{"compound": "2H-MoS2 (P63/mmc) with V on 4.17% of the Mo sites (7.7×10²⁰ cm⁻³)", "system": "bulk layered crystal, periodic array of neutral dopants, at the undoped r2SCAN+rVV10 lattice, no spin-orbit coupling", "method": "TASK on r²SCAN+rVV10 geometries", "remark": "not checked against measurements", "root-mean-square matrix element for hole scattering by dopants, multiplied by the cell volume, at wavevector transfer 0.66 Å⁻¹ and 0.62 eV from the band edge [eV Å³]": 87}